First-principles data

Compound & System & Functional & Remark & Shortest Zr-O bond distance [Å] & Longest Zr–O bond length [Å] & Zr(surface)-N(adsorbate) bond distance [Å] \\
\hline
hydroxylated (001) surface of monoclinic ZrO$_{2}$ with 7.5 bridging OH groups per nm² & surface Zr atom (bonded to 6 O, and to N of the adsorbate; 1.0 Å below the adsorbate-free surface's top heavy atom) beside the adsorbed product of the step O-H* + Hf(NMe2)4 → O-Hf(NMe2)3* + HNMe2, 0.93 nm⁻² coverage & r2SCAN+rVV10 & the product may have lower forms & 2.03 & 2.37 & 2.52 \\